First-principles data

Within CCSD(T)//PBE0-D3(BJ), the gas-phase reaction CoMe(CO)4 → CoMe(CO)3 + CO (remark: a ground state's spin is unsure; a large T1 diagnostic) is found to have a bond dissociation enthalpy at 298 K of 129.1 kJ/mol.
the gas-phase reaction MoO2Cl2(OMe2) → MoO2Cl2 + Me2O was studied in ωB97M-V//PBE0-D3(BJ) (remark: this method missed its lab check), where its bond dissociation enthalpy at 298 K equals 45.9 kJ/mol, its ΔG (298 K, 1 bar) equals 0.0 kJ/mol, its ΔG (500 K, 1 bar) equals -32 kJ/mol and its ΔG (700 K, 1 bar) equals -63 kJ/mol.
the gas-phase reaction CrI2 → CrI + I was studied in CCSD(T)//PBE0-D3(BJ) (remark: the program warned about an electronic state), where its bond dissociation enthalpy at 298 K equals 231.0 kJ/mol.
the gas-phase reaction ZrEt → Zr + Et was studied in ωB97M-V//PBE0-D3(BJ) (remark: not checked against measurements; a ground state's spin is unsure; spin-orbit coupling is treated only roughly), where its bond dissociation enthalpy at 298 K equals 222.8 kJ/mol, its ΔG (298 K, 1 bar) equals 186 kJ/mol, its ΔG (500 K, 1 bar) equals 161 kJ/mol and its ΔG (700 K, 1 bar) equals 134 kJ/mol.